DFT results

compound & system & method & deformation energy of the sheet [eV] \\
\hline
one Ca atom on a substrate-free 1H-MoTe$_2$ single layer with an isolated Te vacancy in the upper atomic plane of Te & at the saddle point for penetration through the sheet & r2SCAN+rVV10 & 4.28 \\
Zr single atom + 2 V_S2 (adjacent columns) in free-standing 1H-WS$_2$ monolayer & at the saddle point for penetration through the sheet & r2SCAN+rVV10 & 3.17 \\
one Pb adatom on free-standing monolayer h-BN with a tetravacancy (one N and its three neighbours removed) with O substituted at all 6 rim sites & at the saddle point for penetration through the sheet & r2SCAN+rVV10 & 0.18 \\
Cs adatom on a free-standing h-BN monolayer with a 21.8° 5-7 grain boundary with N-N bonds & at the saddle point for penetration through the sheet & r2SCAN+rVV10 & 10.71 \\